crystal; case; method; remark; binding energy Eb of the carbon 1s level with respect to the vacuum level of the surface without adsorbates (calibrated to one measured line) [eV]
amorphous SiO2 with a surface OH density of 4.1 nm⁻²; "C atom (in C16H41HfN4; bonded to 2 H, N and C; C-N 1.45 Å, C-C 1.52 Å; one of 5 alike) of reacted Hf(NEt2)4 (turned into C16H41HfN4 (with H from the slab, on O)), surface concentration Γ = 0.34 nm⁻²"; HSE06 ΔSCF on r²SCAN+rVV10 geometries; "its lab check passed, but had no case like this; one small patch, and a learned potential made the glass; the surface is metastable, as it has a lower form; other products may be lower"; 290.65